Crystal, Space group, Theory, Enthalpy of formation [eV atom⁻¹], lab value
Sc2WO6, P212121, r2SCAN, -3.20, -
tetragonal HgCsCl, "P4/nmm, tetragonal", HSE06, -1.32, -
cubic CaICl, "P213, cubic", r2SCAN, -2.27, -
spodumene (AlLiSi2O6), -, r2SCAN, -3.03, "formation enthalpy = -3053.5 kJ/mol (α-spodumene, 298.15 K)"